DFT results

- strontium gallate (SrGa$_2$O$_4$) (#227), using the SrSc$_2$O$_4$ cell parameters: DFT-r2SCAN avg. NN distance r$_{NN}$ 2.158 Å, avg. NN distance at the Ga site (6 neighbors) 2.123 Å